Calculations on the gas-phase reaction TiEt(OMe)3 → Ti(OMe)3 + Et with a collision-limit estimate on r²SCAN-D4//PBE0-D3(BJ) (remark: not checked against measurements) yield a log10 k_∞ (s⁻¹), upper bound, 200 °C of -4.2, a log10 k_∞ (s⁻¹), upper bound, 300 °C of 0.1 and a log10 k_∞ (s⁻¹), upper bound, 400 °C of 3.0.
With r²SCAN+rVV10, we obtain for the band of the umbrella of GeH3 bonded to Ge (2 modes per cell) at the reacting site after the step Ge2H6(g) → GeH3* + GeH3* (at two bonded surface atoms (bare Ge and bare Ge)) on otherwise H-covered Si(110) (1.3 nm² cell) (remark: the product may have lower forms) an intensity-weighted mean harmonic frequency of 772 cm-1 and a harmonic band position after H → D exchange of 554 cm-1.
Calculations on H in-diffusion at Si/Ti-terminated TiSi(210) (axes b < c < a, the most weakly bound atom of an adsorbed layer of 10.3 H atoms/nm² (10 per cell), with the others left on the surface, from its most stable site on the surface to that up to 2.15 Å deep, no tunneling) with BEEF-vdW + harmonic transition-state theory on rescaled rev-vdW-DF2 geometries and vibrations (remark: not checked against measurements; the saddle leads to a state with another adatom moved) yield a log₁₀[k(200 °C)/s⁻¹] of 5.6, a log₁₀[k(300 °C)/s⁻¹] of 6.9 and a log₁₀[k(400 °C)/s⁻¹] of 7.8.
With LAK on r²SCAN geometries, we obtain for an O atom (bonded to 2 In and 1 Ga; 3.56 Å from the defect) at an O vacancy (charge +2; the missing O was bonded to 2 In and 1 Ga; nearest metals In at 2.1 Å, Ga at 2.2 Å, In at 2.5 Å, In at 2.9 Å and In at 3.1 Å) in amorphous In-Ga oxide (In:Ga = 1:2) (remark: such values missed their lab check; a learned potential made the glass; includes a lasting rearrangement of the glass) a ¹⁷O QCC (C_Q) of 5.19 MHz.
Calculations on a top Ga atom (originally bonded to 6 F) carrying 3 HCOO (the surface has 3 F fewer) on hexacoordinate site on the (01-12) face of GaF3 (2.01 nm² cell) with r²SCAN+rVV10 (remark: a state may be metastable) yield a Bader net atomic charge (NAC) of Ga of 2.18 e, a total Bader charge of the ligands of -1.89 e, an outward atomic displacement of Ga of -0.01 Å, a length of the shortest bond between Ga and a surface atom of 1.87 Å and a number of remaining Ga–surface bonds of 3.
Calculations on Ta3B4 (Immm) with RPBE (remark: not checked against measurements) yield a total Fermi surface area, summed over both spins of 28.5 Å⁻², an average carrier speed at the Fermi level of 7.56 ×10⁵ m/s and a density of states at the Fermi level of 0.265 states/(eV atom).
Calculations on cyclo[CH2CH2CH2CH2CH2]* → cyclo[CH2CH2CH2CH2CH]* + H* on Al/Cu-terminated θ-CuAl2(101) with rev-vdW-DF2 (remark: this method missed its lab check) yield an E_a from the adsorbed reactant of 1.49 eV and an apparent activation energy relative to the gas-phase reactant of 1.11 eV.
Calculations on the reaction Ru(dmpd)2* → Ru(CH3C(CH)CHC(CH2)CH3)(dmpd)* + H* on Ru(10-15) precovered with 5.9 O per nm² (1.69 nm² cell, dmpd: 2,4-dimethylpentadienyl) with r²SCAN+rVV10//rev-vdW-DF2 (remark: the same calculation in rev-vdW-DF2 missed its lab check on clean surfaces' barriers; the layer rearranges into a higher form than its reference, and a lower one may exist; the search may have missed a lower arrangement of the layer) yield an E_a from the adsorbed reactant of 0.47 eV and an apparent activation energy relative to the gas-phase reactant of -2.91 eV.
Calculations on Pt(cod)(a) → Pt(cyclo[CH2CH2CHCHCH2CHCHCH])(a) + H(a) on the Pt(111) facet (cod: 1,5-cyclooctadiene) with rev-vdW-DF2 (remark: this method missed its lab check) yield an E_a from the adsorbed reactant of 1.15 eV.
With DFT-r2SCAN, we obtain for the complex formed by Ti substituting for Hf and Y substituting for Hf in monoclinic hafnium oxide (P2_1/c) (in its lowest form at each charge) (remark: the pair may not be bound; not checked against measurements) a charge-state -2 relaxation volume, Fermi level pinned to the valence band edge of 7.5 Å^3 and a V_rel (q = -2, E_F = CBM) of 5.8 Å^3.
Calculations on an ordered monolayer of the aminosilane C14H16F17NSi (O-H* + R-SiMe2(NMe2) → O-SiMe2R* + HNMe2, R = 1H,1H,2H,2H-perfluorodecyl) on hydroxylated wurtzite ZnO(0001), with 5.6 bridging OH per nm² (2.22 molecules per nm², 2 per cell) with BEEF-vdW on rev-vdW-DF2 geometries (remark: not checked against measurements; the polar slab has an unscreened field) yield a ΔE_rxn per molecule (vs uncoated surface + gas, negative if favourable) of -1.52 eV.
With PBEsol ΔSCF on r²SCAN geometries, we obtain for the complex formed by Te substituting for As and interstitial H in GaAs (gallium arsenide) (charge 0, atom: As with 4 Ga at 2.43 to 2.46 Å, 3.0 Å from the defect) (remark: such values missed their lab check; one k-point can split like atoms by about 0.3 eV) an E_B(As 3d) − E_B(As 3d, perfect crystal) of -0.13 eV.
With HSE06 ΔSCF, we obtain for an O atom (bonded to 1 H at 0.98 Å, 2 In at 2.11 to 2.26 Å and 1 Zn at 2.18 Å; bonded to the added H; 6.2 Å into the amorphous In3GaZn2O8 from the interface) at an O vacancy with added 2 H (charge +4; 6.8 Å into the amorphous In3GaZn2O8 from the interface) in a stack of amorphous Al2O3 film on amorphous In3GaZn2O8 (remark: atoms' shifts narrowly missed their lab check; one small model of the interface; includes a wider rearrangement of the stack; an unsure alignment; the passivant doesn't stay bonded at the defect; the defect has rebonded away from its first site) an O 1s core-level shift relative to the same atom in the defect-free structure of 2.60 eV.
With DFT-r2SCAN, we obtain for an O atom (bonded to 4 In; 3.02 Å from the defect) at interstitial H (charge -1; as a hydroxyl; nearest metals Zn at 2.2 Å, In at 2.3 Å, In at 2.4 Å, In at 2.6 Å and Zn at 2.7 Å) in amorphous In-Zn-O with In:Zn = 2:1 (remark: not checked against measurements; a learned potential made the glass; it may ionize in a larger cell; metals trap two of the electrons, and in HSE06 such forms are almost never as stable as charge +1; includes a lasting rearrangement of the glass; without the cell's charged background, about 0.2 eV higher per unit of positive charge; with the core hole its sign may differ) an initial-state contribution to the O 1s binding energy shift from the average over O atoms in the defect-free film of 0.24 eV and an O 1s binding energy shift in the initial-state approximation, relative to the same atom without the defect of -0.07 eV.
With B3LYP-D4/C-PCM, we obtain for the second transition state in the aqueous cleavage of the Si-N bond of SiF2-NH in the ring SiF2NH(SiH2NH) (a cluster model of silicon nitride) by OH⁻ (3 further explicit waters, etchant at 1 mol/L, associative path; at this point: Si-N breaks and 2 H transfers) a length of the Si–N bond to the leaving group of 1.972 Å and an imaginary frequency magnitude of 1050 cm-1.
Calculations on an O atom (neighbours In at 2.03 Å (which has 5 O), In at 2.04 Å (5 O), In at 2.16 Å (6 O); 3.88 Å from the defect) at an O vacancy (charge 0; the missing O was bonded to 1 In and 2 Ga; nearest metals In at 1.4 Å, Ga at 1.8 Å, Ga at 2.3 Å, In at 3.5 Å and In at 3.5 Å) in amorphous In-Ga-Zn-O (In:Ga:Zn = 3:1:1) with HSE06 ΔSCF on r²SCAN geometries (remark: not checked against measurements; a learned potential made the glass; it may ionize in a larger cell) yield a ΔBE(O 1s) relative to the O mean in the defect-free film of -0.63 eV.
Calculations on an individual Zn atom on the (111) surface of Ag with r²SCAN+rVV10 yield a nearest-neighbor Ag distance at the lowest-energy site of 2.61 Å, an elevation above the unadsorbed surface's outermost atom at the energetically lowest site of 1.96 Å, a net Bader charge at the lowest-energy adsorption site of 0.19 e, a magnitude of the adatom's Hirshfeld magnetic moment (spin only) at the lowest-energy site of 0.00 Bohr magnetons and a hcp-hollow energy minus fcc-hollow energy of 0.003 eV.
With HSE06 ΔSCF on r²SCAN geometries, we obtain for an O atom (neighbours Ga at 1.83 Å (which has 4 O), Ga at 1.89 Å (4 O), Zn at 2.18 Å (5 O), In at 2.50 Å (6 O); 3.86 Å from the defect) at an O vacancy (charge +2; the missing O was bonded to 3 Ga; nearest metals Ga at 1.9 Å, Ga at 2.1 Å, Ga at 2.4 Å, Ga at 3.3 Å and Ga at 3.3 Å) in amorphous In-Ga-Zn-O (In:Ga:Zn = 1:3:2) (remark: not checked against measurements; a learned potential made the glass; includes a lasting rearrangement of the glass; without the cell's charged background, about 0.2 eV higher per unit of positive charge) a ΔBE(O 1s) relative to the O mean in the defect-free film of 0.82 eV.
Calculations on silicon nitride Si-N scission by HF2⁻ with NH4⁺ (aqueous, cluster model Si(NH2)F2-N(SiH3)2) (3 further explicit waters, etchant at 1 mol/L, its parts already together, associative path) with LC-ωPBE-D3(BJ)/SMD//B3LYP-D4 (remark: this method missed its lab check) yield a Gibbs free energy of the reactant complex relative to the separated reactants at 25 °C of 31.7 kJ mol⁻¹, a G(first intermediate, adduct) − G(separated reactants) at 25 °C of -1.4 kJ mol⁻¹, a relative free energy of the second transition structure (H transfer) at 25 °C, with the sum of the isolated reactants set to zero of 0.2 kJ mol⁻¹, a Gibbs free energy change from the separated reactants to the second intermediate, an adduct, at 25 °C of -24.1 kJ mol⁻¹, a Gibbs energy ΔG of transition state 3 (silicon–fluorine bond formation) at 25 °C with respect to the reactants at infinite separation of -11.7 kJ mol⁻¹ and a Gibbs free energy of the third intermediate (adduct) relative to the separated reactants at 25 °C of -68.4 kJ mol⁻¹.
With DFT-r2SCAN, we obtain for As on Si's site next to Cl on C's site in 4H-SiC (P63mc) (4H polytype, charge +2, on the Si site with 4 C at 1.89 to 1.90 Å and the C site with 4 Si at 1.89 Å, atom: As with 3 C at 1.91 to 1.92 Å and 2 Si at 2.47 Å, part of the defect) a QTAIM atomic charge of As in the ground state of 0.66 e.
Calculations on a pair of substitutional nickel (replacing molybdenum) and interstitial carbon atoms in Mo (molybdenum) (Im-3m) (108-site supercell) with DFT-r2SCAN (remark: not checked against measurements; the interaction reaches far, so further shells and periodic images may matter) yield a binding energy E_b in the most energetically favorable arrangement identified (positive values indicate attraction) of 1.166 eV.
With DFT-r2SCAN, we obtain for Mn substituting for Al at the Al-core 60° perfect dislocation in AlAs (aluminum arsenide) (F-43m) (Burgers vector 1/2⟨110⟩, line along ⟨110⟩, glide plane (111), core structure: glide set, with a 5/7 ring and a single period, one defect per 16.1 Å of line) (remark: this method missed its lab check in Si; includes the potential of a charged line, which depends on the cell) a binding energy to the dislocation in charge state -1 (positive = attractive) of 0.60 eV.
Calculations on Au diffusion via vacancies in AlSc (Pm-3m) (on Al's site, paired with a vacancy of Al) with PBEsol on r²SCAN geometries (remark: not checked against measurements) yield a binding energy of the solute–vacancy pair (positive values mean binding) of 0.20 eV.
Calculations on O-site C with added H close to the a-HfO2/a-InGaZnO4 interface (6.1 Å into the amorphous InGaZnO4 from interface 1) with HISS (remark: one site in one model; one charge is only metastable; the passivant doesn't stay bonded at the defect; includes a wider rearrangement of the stack; an unsure charge correction; its depth differs with its charge; the same calculation in HSE06 missed its lab check) yield an E_t − E_v (+5/+4), a-InGaZnO4 of 5.39 eV.
With r²SCAN+rVV10, we obtain for a surface O atom (bonded to H and Ga, and to Ga of the adsorbate; 0.3 Å below the adsorbate-free surface's top heavy atom) beside the adsorbed product of the step O-GaEt2* + N2O → O-GaEt(OEt)* + N2 (earlier: GaEt3 binds at O-H and loses Et as C2H6) on OH-covered β-Ga2O3(010) (terminal hydroxyl density 5.8 nm⁻², bridging hydroxyl density 5.8 nm⁻²) (coverage 0.73 per nm²) (remark: the product may have lower forms) an O–H bond length of 0.97 Å, an O–Ga bond length of 1.97 Å and a substrate–adsorbate bond distance d(O–Ga) of 1.96 Å.
Calculations on the reaction Si-O + H2S → Si-SH + H-O of one molecule with one Si-O bond in borophosphosilicate glass (BPSG) with 3 B and 2 P atoms per 14 Si atoms (Si28B6P4O75 cell) (at the bond with the lowest transition state found) with PBE0-D3(BJ) on r²SCAN+rVV10 geometries (remark: barely checked against measurements; the glass is a bond-switching model; probably about 0.2 eV too low, to judge by coupled cluster on molecules) yield a transition-state energy above the molecule's lowest state beside the bond of 1.25 eV.
With rev-vdW-DF2, we obtain for an ordered monolayer of the carboxylic acid C7HF5O2 (R-COOH → RCOO* + H*, R = pentafluorophenyl, H* on a surface anion) on bare monoclinic ZrO2(-111) substrate (3.38 molecules per nm², 3 per cell) (remark: not checked against measurements) a ΔE_rxn per molecule (vs uncoated surface + gas, negative if favourable) of -2.63 eV and an area-normalized reaction energy with respect to the uncoated substrate and the vapor (negative values favorable) of -8.9 eV/nm².
Calculations on interstitial He in VSi2 (vanadium disilicide) (P6_222) (most stable site, He taken from He gas) with RPBE on rescaled r²SCAN geometries (remark: not checked against measurements) yield a solution energy E_sol excluding zero-point energy of 5.17 eV and a dissolution energy with r2SCAN zero-point correction of 5.30 eV.
Calculations on MoCl5* dissociation to MoCl4* + Cl* on the (112) face of Si-terminated tetragonal MoSi2 carrying 6.5 CH3 per nm² (1.24 nm² cell) with harmonic transition-state theory on rev-vdW-DF2 (remark: this method missed its lab check on clean surfaces' barriers; the surface itself rearranges; includes a transfer of charge that depends on the cell, and is probably overstated; it may split as it lands; the layer has a lower arrangement that the search missed; may include a further rebuilding of the surface; may be too fast, as any rise to the separated fragments isn't counted) yield a lg(k_fwd/s⁻¹) at 200 °C of 6.4, a lg(k_fwd/s⁻¹) at 300 °C of 7.5 and a lg(k_fwd/s⁻¹) at 400 °C of 8.3.
With HSE06 ΔSCF on r²SCAN+rVV10 geometries, we obtain for a surface O atom (bonded to Si, and to Si of the adsorbate; 0.1 Å above the adsorbate-free surface's top heavy atom) beside the adsorbed product of the step O-SiH(NMe2)2* + H2O2 → O-Si(NMe2)2(OH)* + H2O (earlier: SiH(NMe2)3 binds at O-H and loses NMe2 as HNMe2) on SiO2(101) (α-cristobalite, single SiOH: 4.9 nm⁻²) (coverage 0.61 per nm²) (remark: its lab check passed, but had no case like this; the product may have lower forms) an O 1s core-level binding energy (CLBE, from the surface's pre-adsorption vacuum level, aligned to one measured peak) of 537.83 eV and an O 1s binding energy shift relative to the substrate peak of -0.12 eV.
With DFT-r2SCAN, we obtain for an additional O atom in a-Ta50Si20N30 (in one cell, at the highest saddle of the easiest endless path, with nearby atoms Ta 1.96, Ta 1.96, Ta 1.97 Å away, without zero-point energy) (remark: not checked against measurements; the glass itself settled at a site, which makes this unsure; a site's energy may be too low, if the glass itself settled; a most stable site has a host atom moved to another place, and a lower one may have been missed; for H in metallic glasses such barriers are mostly above the measured ones; a learned potential made the glass) an activation energy for diffusion Q_d of 2.72 eV.
With rev-vdW-DF2, we obtain for an adlayer of N(CH3)3 on Al/Ru-terminated RuAl(110) (1.01 nm² cell) (remark: not checked against measurements; at best metastable in rev-vdW-DF2) a mean adsorption energy (per adsorbate, negative for favorable adsorption) at a surface density of 3.0 nm⁻² of -0.76 eV and a mean adsorption energy (per adsorbate, negative for favorable adsorption) at a surface density of 3.9 nm⁻² of -0.50 eV.